[r2SCAN ΔSCF on r2SCAN+rVV10 geometries] α-cristobalite SiO2(101) with 4.9 Q³ silanols/nm², O atom (bonded to O and Si of the surface) of reacted atomic O (turned into HO2 (with OH from the slab, on Si)), surface coverage 0.61 nm⁻² (remark: its lab check passed, but had no case like this; other products may be lower): initial-state term of ΔE_B(O 1s) relative to the substrate line = 1.22 eV
[r2SCAN ΔSCF] hafnon (HfSiO4), Hf vacancy, charge -2, atom: O with 1 O at 1.49 Å and 1 Si at 1.70 Å, 1.9 Å from the defect (remark: such values missed their lab check): initial-state component of the oxygen 1s XPS chemical shift, referenced to the defect-free host = 1.56 eV
[r2SCAN ΔSCF on r2SCAN+rVV10 geometries] bare Si0.5Ge0.5(100) slab with surface dimers buckled in a p(2 × 2) pattern, O atom (bonded to H and C, and to Si of the surface) of intact adsorbed MeOH, surface coverage 0.82 nm⁻² (remark: not checked against measurements; one random arrangement of the alloy): initial-state part of the O 1s shift (relative to O bonded to H and C in gaseous MeOH) = 3.78 eV
[r2SCAN ΔSCF on r2SCAN+rVV10 geometries] hydroxylated α-Al2O3(0001) (15.3 bridging OH/nm²), surface O atom (bonded to H and Al, and to Mo of the adsorbate; donating 2 H bonds to O; 0.7 Å above the adsorbate-free surface's top heavy atom) beside intact adsorbed MoOCl4, surface coverage 0.73 nm⁻² (remark: its lab check passed, but had no case like this; a bond of the surface opens): initial-state term of ΔE_B(O 1s) relative to the substrate line = 2.45 eV
[r2SCAN ΔSCF on r2SCAN+rVV10 geometries] Cl-covered Si(100)-p(2×1) with all dimers doubly occupied (one Cl per dimer Si), O atom (bonded to Ru; one of 2 alike) of intact adsorbed RuO4, surface coverage 0.85 nm⁻² (remark: not checked against measurements; at best metastable, as a reacted form is lower; a bond of the surface opens): initial-state contribution to the O 1s core-level shift relative to O bonded to Ru in gas-phase RuO4 = -0.35 eV
[PBEsol ΔSCF on HSE06 geometries] layer of (100)-oriented o-Hf0.5Zr0.5O2 with an amorphous SiO2 underlayer, O atom (bonded to 2 Zr at 2.01 to 2.20 Å and 1 Hf at 2.11 Å; 3.0 Å from the defect's centre; 1.8 Å into the orthorhombic Hf0.5Zr0.5O2 from the interface) at an O vacancy (charge -1; spin moment 1 μB; 0.3 Å into the orthorhombic Hf0.5Zr0.5O2 from the interface) in a stack (remark: atoms' shifts narrowly missed their lab check; one small model of the interface; the alloy is an ordered stand-in): initial-state part of the O 1s shift (relative to the mean line inside the orthorhombic Hf0.5Zr0.5O2 without the defect) = -0.22 eV, O 1s core-level shift due to final-state effects, taking as reference the mean line inside the defect-free orthorhombic Hf0.5Zr0.5O2 film = -0.02 eV
[r2SCAN ΔSCF on r2SCAN+rVV10 geometries] amorphous InGaZnO4 with 6.9 OH groups/nm², surface O atom (bonded to Zn, and to Mo of the adsorbate; 0.2 Å below the adsorbate-free surface's top heavy atom) beside intact adsorbed MoF6, surface coverage 0.86 nm⁻² (remark: its lab check passed, but had no case like this; one small patch, and a learned potential made the glass; the surface is metastable, as it has a lower form; at best metastable, as a reacted form is lower; a bond of the surface opens): initial-state term of ΔE_B(O 1s) relative to the substrate line = 1.67 eV
[r2SCAN ΔSCF on r2SCAN+rVV10 geometries] hydroxyl-terminated wurtzite ZnO(0001) with bridging OH at a surface density of 5.6 nm⁻², O atom (in C2H5O3Zn; bonded to 2 O) of the adsorbed product of the step O-ZnEt* + O3 → O-Zn(OOOEt)* (earlier: ZnEt2 binds at O-H and loses Et as C2H6), surface coverage 0.92 nm⁻² (remark: not checked against measurements; the slab has an unscreened polarization field; the product may have lower forms): initial-state part of the O 1s shift (relative to O bonded to 2 O in gaseous O3) = -7.24 eV
[r2SCAN ΔSCF on r2SCAN+rVV10 geometries] bare monoclinic ZrO2(-111), O atom (in HO2; bonded to O, and to 2 Zr of the surface) of reacted H2O2 (split into HO2 (on Zr) and H (on O)), coverage 0.75 per nm² (remark: its lab check passed, but had no case like this; other products may be lower): initial-state term of ΔE_B(O 1s) relative to the substrate line = 1.40 eV
[PBEsol ΔSCF on HSE06 geometries] SiO2 on Si(001) (model 2), O atom (bonded to 2 Si at 1.62 to 1.63 Å with an angle of 149°; 3.3 Å from the defect's centre; 0.6 Å into the amorphous SiO2 from the interface) at a Si dangling bond (backed by three Si, a centre of the Pb family) (charge 0; spin moment 1 μB; 1.1 Å into the Si from the interface) in a stack (remark: atoms' shifts narrowly missed their lab check; one small model of the interface): initial-state contribution to the O 1s core-level shift relative to the mean line position inside defect-free amorphous SiO2 = 0.06 eV, final-state relaxation component of the oxygen 1s photoemission shift from the average line inside the amorphous SiO2 before the defect is introduced = -1.12 eV
[r2SCAN ΔSCF] monoclinic HfO2 in P2_1/c, monoclinic, O interstitial neighboring an O interstitial, charge +2, atom: O with 2 O at 1.47 to 1.51 Å and 2 Hf at 2.29 to 2.54 Å, part of the defect (remark: such values missed their lab check): initial-state contribution to the O 1s core-level shift relative to the average over O sites in the perfect crystal = 5.90 eV
[PBEsol ΔSCF on HSE06 geometries] Si4O5N2/Si(001), O atom (bonded to 2 Si at 1.63 to 1.65 Å with an angle of 120°; 5.2 Å from the defect's centre; 1.9 Å into the Si from the interface) at interstitial H (charge 0; spin moment 1 μB; 0.4 Å into the Si from the interface) in a stack (remark: atoms' shifts narrowly missed their lab check; one small model of the interface; includes this model's interface dipole): initial-state contribution to the O 1s core-level shift relative to the mean line position inside defect-free amorphous Si4O5N2 = -0.24 eV, final-state relaxation component of the oxygen 1s photoemission shift from the average line inside the amorphous Si4O5N2 before the defect is introduced = -1.13 eV